1. intermetallic CaLa2Rh9 in #166: DFT (r2SCAN) resistivity times mean free path along worst axis 16.6 ×10⁻¹⁶ Ω m²
2. ZnGa4 in Fmmm: DFT (r2SCAN) density 6.52 g/cm³
3. Ca2Ir3Ga in R-3m: DFT (r2SCAN) elastic constant (C11) 241 GPa, elastic constant (C12) 130 GPa, elastic constant (C13) 91.1 GPa, elastic constant (C33) 238 GPa, elastic constant (C44) 48.1 GPa, elastic constant (C14) 7.6 GPa
4. intermetallic LaAu9Bi2 in #166: DFT (r2SCAN) electrons per atom (filled shells, Bi 6s) 2.0, band centre from the Fermi level (filled shells, Bi 6s) -10.80 eV, electrons per atom (filled shells, Bi 6p) 3.3, band centre from the Fermi level (filled shells, Bi 6p) -3.06 eV
5. intermetallic YMgZnIn in #216: DFT (r2SCAN) mean Bader charge (Y) 1.43 e, mean Bader charge (Mg) 1.52 e, mean Bader charge (Zn) -1.17 e, mean Bader charge (In) -1.77 e
6. tantalum cobalt boride (TaCo2B) in #14: DFT (r2SCAN) states at Fermi level with spin-orbit coupling 0.34 per eV per atom, cohesive energy with spin-orbit coupling 6.18 eV/atom
7. intermetallic Hf2ZrIn3 in #65: DFT (r2SCAN) field gradient Vzz (Hf) 15.3 ×10²¹ V/m², field gradient's asymmetry (Hf) 0.02, quadrupole coupling size (Hf) 1243 MHz, highest NQR line (Hf) 266 MHz, field gradient Vzz (Zr) 5.56 ×10²¹ V/m², field gradient's asymmetry (Zr) 0.07
8. intermetallic Zn4Al3 in #2: DFT (r2SCAN) mean Bader basin volume (Zn) 16.2 Å³, mean Bader basin volume (Al) 13.9 Å³
9. barium rhodium bismuth arsenide (BaRhBiAs) in #129: r2SCAN+rVV10 states at the Fermi level per eV per atom of its element (Ba 5d) 0.60, states at the Fermi level per eV per atom of its element (Rh 4d) 0.84, states at the Fermi level per eV per atom of its element (Bi 6s) 0.018, states at the Fermi level per eV per atom of its element (Bi 6p) 0.41, states at the Fermi level per eV per atom of its element (As 4s) 0.010, states at the Fermi level per eV per atom of its element (As 4p) 0.48
10. gadolinium bismuth bromide (GdBiBr6) in #5: r2SCAN+rVV10 shifted to the HSE06 gap refractive index at long wavelengths 2.00, electronic permittivity 4.01, refractive index at 589 nm 2.07, birefringence at long wavelengths 0.046, birefringence at 589 nm 0.052, Abbe number 22
11. YCu2GeSi in #107: DFT (r2SCAN) field gradient Vzz (Ge) 3.39 ×10²¹ V/m², field gradient's asymmetry (Ge) 0.00, quadrupole coupling size (Ge) 16.1 MHz, highest NQR line (Ge) 2.68 MHz, field gradient Vzz (Si) 2.04 ×10²¹ V/m², field gradient's asymmetry (Si) 0.00
12. C7H8ClN3O4S2 in P21: r2SCAN+rVV10 distance to the next valence band 0.00 eV